a-In-Ga-O (cation ratio In:Ga = 1:2), O atom (bonded to 1 In and 2 Ga; 2.54 Å from the defect) at an O vacancy holding two H (charge 0; as two H on metals; the missing O was bonded to 2 In and 1 Ga; nearest metals Ga at 1.9 Å, Ga at 2.7 Å, In at 2.9 Å, Ga at 3.2 Å and In at 3.3 Å) by r²SCAN (remark: not checked against measurements; a learned potential made the glass; with the core hole its sign may differ) => initial-state chemical shift of the O 1s binding energy from its mean in the defect-free film -0.33 eV, O 1s BE shift (initial state only, same atom, defective minus pristine) -0.17 eV